Computed values

According to GGA-PBEsol, Li2MgCl4 (space group Cmmm) has a mean atomic volume of 19.2 Å³/atom.
At the DFT-LDA level, In3Ag8 (space group C2/m, #12) shows a density of electronic states g(E) within roughly 0.4 eV on either side of the Fermi level of 0.278 states/eV per atom.